Calculated properties

At the PBEsol level, a neutral Ba vacancy (site 2 of 2) in Ba3ScFe2O9 (space group P-3m1) (30-atom cell, from the pure elements) shows an E_form of 7.8 eV. According to r2SCAN+SOC, a neutral Al vacancy (V(Al)) (site 3 of 3) in Al4 La2 Pt3 Sn1 (space group #115) (pure-element reservoirs, 30-atom supercell) (remark: doubtful: it includes the strain energy of another functional's geometry) has an E_form of 1.1 eV. At the TM level, a Ge-for-Pb substitution (Ge(Pb)) in O1 Pb2 Ti6 (space group #164) (1 out of 6) shows a density of states within about 0.4 eV of the Fermi energy of 0.972 states/eV per atom. According to r2SCAN, neutral Sc on the In site (Sc(In)) in In1 N3 Sc4 (space group #194) (simulation box of 48 atoms) has an average nearest-neighbor outward relaxation at the defect site of 0.034 angstrom and a largest displacement of a host atom of 0.096 angstrom. At the PBEsol level, the Ag2 In2 Sn1 (100) surface (space group #127) (thickness t = 8.2 Å) shows a mean nearest-neighbour distance of 2.863 angstrom, a separation of the film's two opposite outermost atomic planes of 6.564 angstrom and a smallest interatomic separation of 2.775 angstrom. According to r2SCAN, the Au1 I4 K5 (100) surface (space group #139) (thickness t = 9.8 Å) has a calculated band-gap energy of 3.3 eV. At the HSE12s level, the Ga1 Ge2 Mg1 Sr1 (100) surface (space group #119) (thickness t = 4.3 Å) (remark: doubtful: it includes the strain energy of another functional's geometry) shows a γ_surf of 0.8 J/m^2. At the r2SCAN level, a Ge-for-Al substitution (Ge(Al)) in Al1 Cu1 Ga4 (space group #140) (1 out of 4) shows an a-axis length of 6.287 angstrom, a lattice parameter c of 10.05 angstrom, a mean distance between the dopant and its 10 nearest neighbours of 2.745 angstrom and a ΔV_atom/V_atom of 0.894 %. At the rSCAN level, an Ag-for-Ni substitution (Ag(Ni)) in Cu1 In1 Ni4 (space group #216) (1 out of 16) (remark: not the ground state; doubtful) shows a density of states within about 0.4 eV of the Fermi energy of 0.930 states/eV per atom. At the PBEsol level, the Fe1 Ru1 Sc1 Zr1 (110) surface (space group #216) (thickness t = 6.7 Å) shows a density of states within about 0.2 eV of the Fermi energy of 1.205 states/eV per atom, a spin polarisation in the vicinity of the Fermi level of -46.70 % and a maximum local spin moment of 2.045 μB. At the HSE06 level, In2Al2BP5 (space group Cm) shows an a-axis length of 12.62 angstrom, a b-axis lattice constant of 3.814 angstrom, a lattice parameter c of 9.508 angstrom, a ρ of 3.694 g/cm^3, a mean nearest-neighbour distance of 2.251 angstrom and a conventional-cell β of 118.0 °. At the r2SCAN level, Cd2 Hg1 S1 Se2 (space group #119) shows a hole eff. mass (directional harmonic avg.) of 0.155 m_e.